We ran PBEsol on tetragonal MgNb₂Ir₂(100) surface (P4/mbm, #127) (11.5 Å thick film) and found that its density of states within about 0.2 eV of the Fermi level is 0.980 states/eV per atom.
We ran TASK on NbMnFeAl (F-43m) and found that its density of states within about 0.2 eV of the Fermi level is 0.295 states/eV per atom, its mean Fermi velocity is 4.029 10⁵ m/s, its spin polarisation near the Fermi level is 25.29 % and its largest spin moment on one atom is 3.456 μB.